First-principles data

formula & symmetry & method & CBM effective mass [m₀] \\
\hline
LiBaAlBi2 & I-4m2 & r²SCAN+rVV10 & 0.31 \\
POF$_{3}$ & P$\bar{3}$m1 & r²SCAN+rVV10 & 0.64 \\
FrLi$_{2}$I$_{3}$ & P$\bar{4}$m2 & r²SCAN+rVV10 & 0.33 \\
Rb$_{3}$InO$_{3}$ & C2/m & r²SCAN & 0.43 \\
Rb3EuSb2O6 & P-3m1 & r²SCAN & 6.60 \\
KNiRhS$_{3}$ & P2$_{1}$/m & r²SCAN & 8.90 \\
KNaCmTaO$_{5}$ & P4/nmm & r²SCAN & 1.10 \\
C18H14O4 & P-1 & r²SCAN+rVV10 & 4.50 \\